First-principles data

Q: What does r2SCAN + T-matrix and Boltzmann transport give for B-site Ru in zinc blende boron monophosphide (N<sub>defect</sub> = 1e20 cm^-3, charge state +1, free-carrier scattering omitted) (remark: this method missed its lab check on dopants that give free carriers)?
A: The κ<sub>lat</sub> at 300 K with the defects modeled as pure mass disorder is 146 W m⁻¹ K⁻¹ and the κ<sub>lat</sub> at 300 K with the defect modeled as a pure force-constant perturbation is 286 W m⁻¹ K⁻¹.

Q: What does r2SCAN + T-matrix and Boltzmann transport give for O-site P in alpha-aluminium oxide (uncharged, 1 unpaired spin per defect, 1×10^20 defects per cm³, mean over directions) (remark: this method missed its lab check; leaves out scattering by the defect's spin or reorientation)?
A: The κ<sub>lat</sub> at 300 K with the defects modeled as pure mass disorder is 38.4 W m⁻¹ K⁻¹ and the κ<sub>lat</sub> at 300 K with the defect modeled as a pure force-constant perturbation is 29.9 W m⁻¹ K⁻¹.

Q: What does PBEsol (partly with r2SCAN force constants) + T-matrix and Boltzmann transport give for a substitutional Mn atom in carbon (C) in No. 227 (charge state +1, 2 unpaired electrons, free-carrier scattering neglected, defect concentration 1 × 10²⁰ cm⁻³) (remark: the same calculation in r2SCAN missed its lab check on dopants that give free carriers; leaves out scattering by the defect's spin or reorientation; from a small supercell, whose images affect the defect strongly)?
A: The κ<sub>lat</sub> at 300 K with the defects modeled as pure mass disorder is 689 W m⁻¹ K⁻¹ and the κ<sub>lat</sub> at 300 K with the defect modeled as a pure force-constant perturbation is 739 W m⁻¹ K⁻¹.

Q: What does HSE06 (partly with r2SCAN force constants) + T-matrix and Boltzmann transport give for Ta on Zn's site in ZnInGaO4 in R3m (ordered model, charge +3, no free-carrier scattering, averaged over directions) (remark: the same calculation in r2SCAN missed its lab check on dopants that give free carriers; the defect's scattering is probably a little low; the real, disordered material conducts heat much less well)?
A: The lattice thermal conductivity at 300 K for a defect concentration of 1 × 10¹⁷ cm⁻³ is 25.4 W m⁻¹ K⁻¹, the phonon thermal conductivity at 300 K and a defect density of 1 × 10¹⁸ cm⁻³ is 25.1 W m⁻¹ K⁻¹, the phononic thermal conductivity at 300 K with 1 × 10¹⁹ defects per cubic centimetre is 23.3 W m⁻¹ K⁻¹, the κ<sub>latt</sub>(300 K) at a defect concentration of 1×10²⁰ cm⁻³ is 16.7 W m⁻¹ K⁻¹ and the κ<sub>ph</sub> (T = 300 K, n<sub>def</sub> = 1 × 10²¹ cm⁻³) is 8.35 W m⁻¹ K⁻¹.

Task: estimate the HSE06 (partly with r2SCAN force constants) + T-matrix and Boltzmann transport result for Si-site Co in 3C-carborundum (defects of charge +1, ignoring scattering from mobile carriers) (remark: the same calculation in r2SCAN missed its lab check on dopants that give free carriers; the defect's scattering is probably a little low; may not be converged in the phonon mesh; from a small supercell, whose images affect the defect strongly).
Answer: lattice thermal conductivity at 300 K for a defect concentration of 1 × 10¹⁷ cm⁻³ 540 W m⁻¹ K⁻¹, phonon thermal conductivity at 300 K and a defect density of 1 × 10¹⁸ cm⁻³ 530 W m⁻¹ K⁻¹, phononic thermal conductivity at 300 K with 1 × 10¹⁹ defects per cubic centimetre 462 W m⁻¹ K⁻¹, κ<sub>latt</sub>(300 K) at a defect concentration of 1×10²⁰ cm⁻³ 286 W m⁻¹ K⁻¹ and κ<sub>ph</sub> (T = 300 K, n<sub>def</sub> = 1 × 10²¹ cm⁻³) 133 W m⁻¹ K⁻¹

Task: estimate the r2SCAN + T-matrix and Boltzmann transport result for Al-site Zn in aluminium arsenide (AlAs) (N<sub>defect</sub> = 1e20 cm^-3, charge state -1, free-carrier scattering omitted) (remark: this method missed its lab check on dopants that give free carriers; the defect's scattering is probably a little low).
Answer: phonon thermal conductivity at 300 K with mean free paths limited to 20 nm by boundary scattering 7.61 W m⁻¹ K⁻¹, phonon thermal conductivity at 300 K with mean free paths limited to 100 nm by boundary scattering 17.1 W m⁻¹ K⁻¹ and phonon thermal conductivity at 300 K with mean free paths limited to 1000 nm by boundary scattering 32.9 W m⁻¹ K⁻¹

Q: What does PBEsol (partly with r2SCAN force constants) + T-matrix and Boltzmann transport give for In-site Al in indium(III) phosphide (InP) (neutral defects at 1e20 cm⁻³) (remark: the same calculation in r2SCAN missed its lab check)?
A: The phonon thermal conductivity at 300 K with mean free paths limited to 20 nm by boundary scattering is 3.71 W m⁻¹ K⁻¹, the phonon thermal conductivity at 300 K with mean free paths limited to 100 nm by boundary scattering is 8.33 W m⁻¹ K⁻¹ and the phonon thermal conductivity at 300 K with mean free paths limited to 1000 nm by boundary scattering is 17.7 W m⁻¹ K⁻¹.

Q: What does HSE06 (partly with r2SCAN force constants) + T-matrix and Boltzmann transport give for Ga-site Zr in monoclinic gallia (octahedral Ga site, +1 charge state, phonon-carrier scattering neglected, defect concentration 1×10²⁰ cm⁻³, lattice parameters b < c < a) (remark: the same calculation in r2SCAN missed its lab check on dopants that give free carriers; the defect's scattering is probably a little low)?
A: The κ<sub>ph</sub> (∥ a, 300 K) is 11.2 W m⁻¹ K⁻¹, the lattice contribution to the thermal conductivity along [010] at 300 K is 17.7 W m⁻¹ K⁻¹ and the lattice thermal conductivity perpendicular to the ab plane at 300 K is 14.8 W m⁻¹ K⁻¹.